Simulation summary

bixbyite In2O3, V_In, In site with S6 symmetry, charge state -3 by r2SCAN (remark: a lower structure may have been missed; this charge state may not be the stable one) -> radial distance r from the vacancy site to each of the 6 nearest O atoms 2.47 Å